compound  system  method  remark  result
amorphous ternary oxide containing indium and zinc in a mole ratio of 1 to 5  Zn atom (bonded to 5 O; 3.83 Å from the defect) at an O vacancy (charge +2; the missing O was bonded to 4 Zn; nearest metals Zn at 2.1 Å, Zn at 2.4 Å, Zn at 2.5 Å, Zn at 3.1 Å and Zn at 3.2 Å)  HSE06 on r2SCAN geometries  such values missed their lab check; a learned potential made the glass; includes a lasting rearrangement of the glass  C_Q(⁶⁷Zn) 16.8 MHz
amorphous ternary oxide containing gallium and zinc in a mole ratio of 1 to 2  Zn atom (bonded to 4 O; 3.10 Å from the defect) at an O vacancy holding two H (charge 0; as two H on metals; the missing O was bonded to 1 Ga and 3 Zn; nearest metals Ga at 1.8 Å, Zn at 2.1 Å, Zn at 2.2 Å, Zn at 3.1 Å and Zn at 3.2 Å)  HSE06 on r2SCAN geometries  such values missed their lab check; a learned potential made the glass; includes a lasting rearrangement of the glass  C_Q(⁶⁷Zn) -34.7 MHz
amorphous ternary oxide containing indium and zinc in a mole ratio of 1 to 2  Zn atom (neighbours O at 1.89, 1.96, 1.99 and 2.00 Å; nearest metal Zn at 2.92 Å; 2.22 Å from the defect) at an O vacancy (charge +2; the missing O was bonded to 2 In and 2 Zn; nearest metals Zn at 2.2 Å, In at 2.5 Å, In at 2.6 Å, Zn at 2.7 Å and Zn at 3.1 Å)  r2SCAN  such values missed their lab check; a learned potential made the glass  C_Q(⁶⁷Zn) 22.2 MHz; η (EFG) 0.57
amorphous ternary oxide containing gallium and zinc in a mole ratio of 1 to 5  Zn atom (bonded to 4 O; 3.19 Å from the defect) at interstitial H (charge -1; as a hydroxyl; nearest metals Zn at 2.5 Å, Zn at 2.5 Å, Zn at 2.8 Å, Zn at 2.9 Å and Ga at 3.0 Å)  HSE06 on r2SCAN geometries  such values missed their lab check; a learned potential made the glass; metals trap two of the electrons, and in HSE06 such forms are almost never as stable as charge +1; includes a lasting rearrangement of the glass  C_Q(⁶⁷Zn) 5.8 MHz
amorphous In-Ga-Zn oxide (In:Ga:Zn = 1:1:4)  Zn atom (bonded to 4 O; 3.91 Å from the defect) at an O vacancy with one H 2.9 Å away (charge -1; as H on metal; the missing O was bonded to 4 Zn; the metals nearest to the vacant site are Zn at 1.1 Å, Zn at 1.6 Å, Zn at 2.2 Å, Zn at 3.2 Å and Zn at 3.3 Å)  LAK on r2SCAN geometries  such values missed their lab check; a learned potential made the glass; metals trap two of the electrons, and in HSE06 such forms are almost never as stable as charge +1; includes a lasting rearrangement of the glass; the sign means little, as η is near 1  C_Q(⁶⁷Zn) -29.9 MHz